We ran AM05 on CsK2Tl3I6 in Cm (remark: doubtful: it includes the strain energy of another functional's geometry) and found that its enthalpy of mixing ΔH_mix from the R3m end members KTlI2 and CsTlI2 is 2.722 meV/atom.